Computed values

Task: estimate the PET-OMat-S (machine-learned potential) result for a neutral W-on-Mo antisite in cubic Ta2WMo intermetallic (space group Fm-3m) (relative to the pure elements, supercell of 32 atoms).
Answer: E_form 0.18 eV

Q: What does vdW-DF3-opt2 give for tetragonal yttrium aluminum silicide (YAlSi) (space group I41md)?
A: The density of electronic states g(E) within roughly 0.4 eV on either side of the Fermi level is 0.224 states/eV per atom.

Task: estimate the EAM (force field) result for rhombohedral AgPd5Al9 intermetallic (space group R3).
Answer: highest Γ-point phonon frequency of the simulation cell 298.1 cm-1 and excess enthalpy over a mechanical mixture of P-3m1 Ag2Al3 and P-3m1 Pd2Al3 2.206 meV atom⁻¹

Q: What does DFT-PBEsol give for the (001) surface plane of rock salt strontium sulfide (space group Fm-3m) (17.9 Å thick film)?
A: The E_surf is 0.44 J/m^2.

Q: What does DFT-HSE06 give for trigonal sodium silver thallium selenide (NaAg2TlSe2) (space group P-3m1)?
A: The theoretical minimum direct energy gap is 0.678 eV.

Q: What does DFT-HSE06 give for the (101) surface plane of tetragonal Zr4CoGa intermetallic (space group P4/mcc) (8.3 Å thick film)?
A: The density of electronic states g(E) within roughly 0.2 eV on either side of the Fermi level is 0.828 states/eV per atom.

Task: estimate the HSE03 result for trigonal Ga3InN2As2 (space group P3m1).
Answer: theoretical band gap 0.00 eV

Q: What does TASK give for tetragonal magnesium silver gallium selenide (Mg2AgGaSe4) (space group I-42m)?
A: The theoretical band gap is 2.95 eV.

Task: estimate the DFT-HSE06 result for rhombohedral CuGePS (space group R3m).
Answer: theoretical band gap 0.64 eV

Q: What does vdW-DF-cx give for an isolated sheet of orthorhombic silicon monoselenide (space group Cmc21) (2 ML)?
A: The ionisation energy is 5.03 eV.

Task: estimate the DFT-PBEsol result for orthorhombic tungsten titanium vanadium oxide (W2TiVO8) (space group Imm2).
Answer: E_form -2.36 eV atom⁻¹

Q: What does DFT-HSE06 give for orthorhombic francium cesium copper bromide (Fr3CsCuBr3) (space group Amm2)?
A: The volume per atom is 52.9 Å³ per atom.

Task: estimate the DFT-HSE06 result for orthorhombic PtNi2Al3 intermetallic (space group Pmmm).
Answer: density of electronic states g(E) within roughly 0.4 eV on either side of the Fermi level 0.299 states/eV per atom

Q: What does PET-OMAD-S (machine-learned potential) give for a neutral Al-on-Zn antisite in tetragonal TiCu4ZnAl2 intermetallic (space group P4/mmm) (relative to the pure elements, supercell of 32 atoms)?
A: The E_form is -0.33 eV.

Q: What does DFT-PBEsol give for tetragonal Ti4VFe5 intermetallic (space group P4/mmm)?
A: The theoretical band gap is 0.00 eV.

Task: estimate the PET-OMat-S (machine-learned potential) result for a neutral S-on-In antisite (next to 1 In, 1 S and 2 Te) in orthorhombic In2TeS (space group Pmn21) (relative to the pure elements, supercell of 32 atoms) (remark: doubtful: it relaxed to a cell whose proportions differ from the given one's by over 8%).
Answer: E_form 1.86 eV

Q: What does MGGAC give for an isolated sheet of monoclinic ThSe2Cl2 (space group C2/m) (2 ML)?
A: The ionisation energy is 6.46 eV.

Task: estimate the rev-vdW-DF2 result for monoclinic InAlGa2TeSeS2 (space group Cm).
Answer: mean separation ⟨d⟩ between selenium and its 3 closest neighbors 2.487 Å and mean separation ⟨d⟩ between tellurium and its 3 closest neighbors 2.644 Å

Q: What does DFT-PBEsol give for the (100) surface of Mg2IrSi2 (space group P4/mbm) (15.5 Å film)?
A: The E_surf is 1.74 J/m^2.

Task: estimate the DFT-r2SCAN result for S substituting for P (site 3 of 8) in rhombohedral indium gallium phosphide (InGa7P8) (space group R3m) (site fraction 1/24).
Answer: substitutional energy 0.79 eV

Task: estimate the DFT-PBEsol result for monoclinic lead gallium fluoride (PbGaF5) (space group C2/c).
Answer: volume per atom 16.1 Å³ per atom

Task: estimate the PET-MAD-S 1.6 (machine-learned potential) result for trigonal Y3Pd2Zn intermetallic (space group P-3m1).
Answer: softest optical mode frequency at q = 0 (negative if unstable) 51.01 cm-1

Task: estimate the optPBE-vdW result for monoclinic tantalum tungsten carbide (Ta5WC6) (space group C2/m).
Answer: density of electronic states g(E) within roughly 0.4 eV on either side of the Fermi level 0.346 states/eV per atom

Task: estimate the DFT-HSE06 result for the (100) surface plane of tetragonal MoCo3Ni4 intermetallic (space group I4/mmm) (6.9 Å thick film).
Answer: theoretical band gap 0.00 eV